Q: What does DFT-PBEsol give for MnPd3Au2Ni6 (space group Pmm2) (remark: doubtful)?
A: The density of states within about 0.4 eV of the Fermi level is 1.416 states/eV per atom, the largest spin moment on one atom is 3.327 μB and the energy of mixing from MnPd5Ni6 and MnAu5Ni6 in the Pmm2 structure is 1.304 meV/atom.

Task: estimate the BEEF-vdW result for a substitutional Pb impurity at the Ga site in Ga2 Ni1 O4 (space group I41/amd) (1 in 8).
Answer: density of states within about 0.4 eV of the Fermi level 0.289 states/eV per atom, spin polarisation near the Fermi level -93.13 %, net spin moment of the cell 7.04 μB and largest spin moment on one atom 1.511 μB

Task: estimate the AM05 result for a substitutional Pt impurity at the Ni site (site 2 of 5) in Co1 Ni12 Rh3 (space group P4/mmm) (8.33% Pt).
Answer: density of states within about 0.4 eV of the Fermi level 1.592 states/eV per atom, spin polarisation near the Fermi level -41.96 %, net spin moment of the cell 11.27 μB and largest spin moment on one atom 1.812 μB

Task: estimate the DFT (LDA) result for Ag1 S8 V4 (space group I-4m2).
Answer: density of states within about 0.4 eV of the Fermi level 0.905 states/eV per atom

Q: What does WC give for a substitutional Sn impurity at the Cr site (next to 2 Cr and 6 V) in Cr3 Mn2 V3 (space group Pmmm) (1 in 12)?
A: The density of states within about 0.4 eV of the Fermi level is 0.659 states/eV per atom.

Task: estimate the MS-PBEl result for neutral B at an interstitial site in As3 Ga1 La2 Pd4 (space group P-4m2) (30-atom cell).
Answer: density of states within about 0.4 eV of the Fermi level 0.408 states/eV per atom

Q: What does DFT-PBEsol give for Pd11SiIn4 (space group Cm) (close pair)?
A: The density of states within about 0.4 eV of the Fermi level is 0.383 states/eV per atom.

Q: What does OFR2 give for a neutral Bi-on-Ca antisite in Bi1 Ca1 Pd3 (space group Imma) (30-atom cell)?
A: The density of states within about 0.4 eV of the Fermi level is 0.478 states/eV per atom.

Task: estimate the HSEsol result for a neutral Ru-on-Al antisite in Al2 Hf6 Ru1 (space group P-62m) (27-atom cell).
Answer: density of states within about 0.4 eV of the Fermi level 0.728 states/eV per atom

Task: estimate the DFT (r2SCAN) result for Au7In3 (space group P-3c1).
Answer: density of states within about 0.4 eV of the Fermi level 0.238 states/eV per atom

Q: What does DFT (r2SCAN) give for a neutral vacant Ge site (site 3 of 3) in Ge4 Ir3 La2 Rh1 (space group P-4m2) (30-atom cell)?
A: The density of states within about 0.4 eV of the Fermi level is 0.506 states/eV per atom.

Q: What does DFT (r2SCAN) give for a neutral vacant Ti site in Mo7 Ti1 (space group P4/mmm) (32-atom cell)?
A: The density of states within about 0.4 eV of the Fermi level is 0.645 states/eV per atom.

Q: What does DFT (r2SCAN) give for Cl substituting for C (site 1 of 2) in Ta4AlC3 (space group P63/mmc) (4.17% Cl)?
A: The density of states within about 0.4 eV of the Fermi level is 0.317 states/eV per atom.

Q: What does DFT (r2SCAN) give for neutral interstitial S in S1 Zr3 (space group P1) (32-atom cell)?
A: The density of states within about 0.4 eV of the Fermi level is 0.713 states/eV per atom.

Q: What does DFT-PBEsol give for a substitutional Er impurity at the Mo site in β-MoGe2 (space group I4/mmm) (1 in 9) (remark: doubtful)?
A: The density of states within about 0.4 eV of the Fermi level is 0.479 states/eV per atom.

Task: estimate the r2SCAN+rVV10 result for Ta3NbNi16Al4 (space group P-43m).
Answer: density of states within about 0.4 eV of the Fermi level 0.766 states/eV per atom

Q: What does mBEEF give for Co substituting for Ni (4-fold site) in Ca2Ni3GaSi4 (space group C222) (1 in 9)?
A: The density of states within about 0.4 eV of the Fermi level is 0.419 states/eV per atom.

Task: estimate the DFT (r2SCAN) result for a neutral vacant Ca site in Ca1 Mg6 Y2 (space group P-31m) (54-atom cell).
Answer: density of states within about 0.4 eV of the Fermi level 0.797 states/eV per atom

Task: estimate the DFT (r2SCAN) result for Ge substituting for Si in CaMnRuSi2 (space group I-4m2) (1 in 10).
Answer: density of states within about 0.4 eV of the Fermi level 0.450 states/eV per atom, spin polarisation near the Fermi level -13.57 %, net spin moment of the cell 13.91 μB and largest spin moment on one atom 3.228 μB

Q: What does DFT (r2SCAN) give for Fe2 Ni1 Pd1 (space group I4/mmm)?
A: The density of states within about 0.4 eV of the Fermi level is 0.572 states/eV per atom, the spin polarisation near the Fermi level is -55.94 % and the largest spin moment on one atom is 3.024 μB.

Q: What does DFT-PBEsol give for Ga1 Sr1 Y1 (space group P4/nmm)?
A: The density of states within about 0.4 eV of the Fermi level is 0.697 states/eV per atom.

Task: estimate the SCAN+rVV10 result for substitutional Ru in Ag (1 in 27) (remark: doubtful).
Answer: density of states within about 0.4 eV of the Fermi level 0.367 states/eV per atom

Task: estimate the SCAN+rVV10 result for Nb2 Rh3 Ta1 (space group P4/mmm).
Answer: density of states within about 0.4 eV of the Fermi level 0.770 states/eV per atom

Q: What does DFT-PBEsol give for a neutral Ir-on-W antisite (site 1 of 3) in Al10 Cu1 Ir1 W4 (space group P4/mmm) (32-atom cell)?
A: The density of states within about 0.4 eV of the Fermi level is 0.448 states/eV per atom.